Computed values

Compound & Space group & Case & Functional & Remark & Result \\
\hline
CuNbMo2Se6 & Cmc21 & - & HSE & - & theoretical E_gap 1.10 eV \\
Co2Ti2ScSb3 & Pmn21, orthorhombic & temperature: 600, bands: hse06, doping: 21 & Boltzmann transport in two models of scattering (r2SCAN's bands fitted to HSE06's, with spin-orbit coupling) & - & two-signed thermoelectric power at T = 600 K 0.0 uV/K \\
Re8CuSi5 & P4/mmm & - & r²SCAN & - & G-modulus 145 GPa; Young's modulus of elasticity 376 GPa \\
Pt3Ca2O8 & R-3m, rhombohedral & - & r²SCAN & - & magnetization M 0.00 μ_B/atom \\
CsCr3S3 & Fmmm & - & r²SCAN & - & spin polarization P of the electric current (P < 0 for minority spin) 0.00 % \\
In2CdGeN4 & I-4, tetragonal & - & r²SCAN & - & r2SCAN high-frequency relative permittivity 8.60 \\
FeKS2 & P21/c, monoclinic & temperature: 300 & HSE & without scattering by spins & HSE06 BTE lattice thermal conductivity κ_L in the best-conducting direction at 300 K 0.84 W/m-K; mean phonon thermal conductivity κ_ph at 300 K for isotopically pure material (Boltzmann transport, HSE06) 0.66 W/m-K; HSE06 lattice thermal conductivity in the a direction at 300 K from the phonon BTE 0.47 W/m-K; lattice contribution to the thermal conductivity along b at 300 K (Boltzmann transport, HSE06 hybrid functional) 0.84 W/m-K; lattice thermal conductivity along the c axis at 300 K (BTE, HSE06) 0.68 W/m-K \\
ZnCdTe2 & R3m, rhombohedral & - & HSE & - & theoretical minimum direct band gap 1.60 eV; ρ_calc 5.60 g/cm³; E_compound − E_competing phases 20 meV atom⁻¹ \\
NiFe3YbSb12 & R-3, rhombohedral & - & r²SCAN & - & ρ_calc 8.14 g/cm³; cohesive energy per atom 3.15 eV per atom \\
Ru3RhSb9Te3 & R3 & (02-21) surface & r²SCAN & may be polar & γ_surf 0.86 J/m² \\
Mg3Zr4N7 & I4/mmm & - & GGA-PBEsol & - & enthalpy of formation -1.54 eV per atom \\
GeBrCl & P3m1, trigonal & - & Meep, on r2SCAN with the gap of HSE06 & - & WGP extinction ratio at 193 nm 24.3 dB; 193 nm transmittance as a wire-grid polarizer 29 % \\
Be4GeTe5 & P3m1, trigonal & - & r2SCAN+rVV10 & - & E_compound − E_competing phases 48 meV atom⁻¹ \\
Be5La4B11O27F & P1, triclinic & wavelength: 1064 & crystal optics for second-harmonic generation (r2SCAN+rVV10's bands, shifted to HSE06's gap) & - & walk-off angle ρ for the best phase-matched direction at 1064 nm 0.5 deg; birefringence value (Δn) at λ = 1064 nm 0.024; minimum phase-matchable second-harmonic wavelength λ_SH 403 nm \\
W2MgO7 & P21/m, monoclinic & - & r2SCANh & - & enthalpy of formation -2.39 eV per atom \\
Zr3Li4S8 & R-3m, rhombohedral & - & r2SCAN, of the electrons alone, at long wavelengths & - & optical anisotropy Δn 0.621; refractive index n 2.522 \\